Computed values

[r2SCAN shifted to the HSE06 gap] Li2AgGeF8 in Cmmm: n(0) = 1.58, ε_inf = 2.51, n(589 nm) = 1.66, Δn(λ → ∞) = 0.317, Δn at 589 nm = 0.483, direct absorption edge (α = 1 μm⁻¹) = 3.08 eV
[r2SCAN shifted to the HSE06 gap] Ba3MoO6 in P21/c: n(0) = 2.12, ε_inf = 4.49, n(589 nm) = 2.20, Δn(λ → ∞) = 0.015, Δn at 589 nm = 0.016, Abbe number Vd = 18
[r2SCAN shifted to the HSE06 gap] SrCu2GeS4 in Pmn21: n(0) = 2.48, ε_inf = 6.16, n(589 nm) = 2.68, Δn(λ → ∞) = 0.068, Δn at 589 nm = 0.088, direct absorption edge (α = 1 μm⁻¹) = 2.58 eV
[r2SCAN shifted to the HSE06 gap] SrOsTeO6 in P312: n(0) = 4.00, ε_inf = 16.0, n(589 nm) = 2.22, Δn(λ → ∞) = 2.626, Δn at 589 nm = 0.198, direct absorption edge (α = 1 μm⁻¹) = 0.41 eV